[rev-vdW-DF2] the reaction Hf(N(CH3)2)4(g) + SiH4(g) → HfSi(s) + 4 CH3NCH2(g) + 4 H2(g) (remark: this method missed its lab check, putting depositions too far uphill): electronic reaction energy = 4.87 eV, reaction free energy with each gas at 1 bar (200 °C) = 0.36 eV, reaction free energy with each gas at 1 bar (300 °C) = -0.43 eV, reaction free energy with each gas at 1 bar (400 °C) = -1.22 eV
[RPBE//rev-vdW-DF2] reaction Pt(acac)2(g) → Pt(s) + 9/2 C(s) + 2 CO2(g) + 7/2 CH4(g), acac: acetylacetonate (remark: this method missed its lab check, putting depositions too far uphill): electronic reaction energy = -3.96 eV, reaction free energy with each gas at 1 bar (200 °C) = -7.05 eV, reaction free energy with each gas at 1 bar (300 °C) = -7.63 eV, reaction free energy with each gas at 1 bar (400 °C) = -8.19 eV
[optB88-vdW//rev-vdW-DF2] tungsten deposition via W(C6H6)2(g) + 6 H2(g) → W(s) + 6 C2H4(g) (remark: this method missed its lab check, putting depositions too far uphill): electronic reaction energy = -1.27 eV, reaction free energy with each gas at 1 bar (200 °C) = -0.96 eV, reaction free energy with each gas at 1 bar (300 °C) = -1.06 eV, reaction free energy with each gas at 1 bar (400 °C) = -1.15 eV
[rev-vdW-DF2] the reaction Cu(acac)2(g) + chd(g) → Cu(s) + Hacac(g) + C6H6(g) + CH3C(CH2)OH(g) + CH2CO(g), Hacac: acetylacetone (enol), acac: acetylacetonate, chd: 1,3-cyclohexadiene (remark: this method missed its lab check, putting depositions too far uphill): electronic reaction energy = 0.45 eV, reaction free energy with each gas at 1 bar (200 °C) = -1.26 eV, reaction free energy with each gas at 1 bar (300 °C) = -1.58 eV, reaction free energy with each gas at 1 bar (400 °C) = -1.89 eV
[rev-vdW-DF2] 5 Ti(N(CH3)2)4(g) + 6 Si2Cl6(g) → Ti5Si3(s) + 9 SiCl4(g) + 20 CH3NCH2(g) + 10 H2(g) (remark: this method missed its lab check, putting depositions too far uphill): electronic reaction energy = 26.36 eV, reaction free energy with each gas at 1 bar (200 °C) = 4.48 eV, reaction free energy with each gas at 1 bar (300 °C) = 0.67 eV, reaction free energy with each gas at 1 bar (400 °C) = -3.15 eV
[r2SCAN+rVV10//rev-vdW-DF2] reaction MoH2Cp2(g) + 3 SiH3Cl(g) → MoSi2(s) + cyclo[CH(SiCl3)CHCHCHCH](g) + CpH(g) + 5 H2(g) (remark: this method missed its lab check, putting depositions too far uphill): electronic reaction energy = -1.80 eV, reaction free energy with each gas at 1 bar (200 °C) = -3.42 eV, reaction free energy with each gas at 1 bar (300 °C) = -3.74 eV, reaction free energy with each gas at 1 bar (400 °C) = -4.05 eV
[optB88-vdW//rev-vdW-DF2] the reaction 1/2 [ScI3]2(g) + 4 SiCl4(g) + 7/2 H2(g) → ScSi(s) + 3 SiCl3I(g) + 7 HCl(g) (remark: this method missed its lab check, putting depositions too far uphill): electronic reaction energy = 7.10 eV, reaction free energy with each gas at 1 bar (200 °C) = 5.42 eV, reaction free energy with each gas at 1 bar (300 °C) = 5.07 eV, reaction free energy with each gas at 1 bar (400 °C) = 4.73 eV
[rev-vdW-DF2] reaction Ir(MeCp)(chd)(g) + 9/4 N2H4(g) → Ir(s) + C6H6(g) + 9/2 HCN(g) + 15/4 H2(g) + 3/2 CH4(g), chd: 1,3-cyclohexadiene (remark: this method missed its lab check, putting depositions too far uphill): electronic reaction energy = 2.97 eV, reaction free energy with each gas at 1 bar (200 °C) = -3.48 eV, reaction free energy with each gas at 1 bar (300 °C) = -4.56 eV, reaction free energy with each gas at 1 bar (400 °C) = -5.65 eV